| Crystal | Symmetry | Theory | Density of states within about 0.2 eV of the Fermi energy [states/eV per atom] |
|---|---|---|---|
| Ti3NbRu4 | #47 | DFT (LDA) | 0.480 |